compound  symmetry  theory  absorption cross section per particle volume (C_abs/V) for a small sphere immersed in water, 400 to 700 nm [μm²/μm³]  absorption cross section per particle volume (C_abs/V) for a small sphere immersed in water, 700 to 1350 nm [μm²/μm³]
ZrGeSi  Cmcm  r2SCAN  10  3.9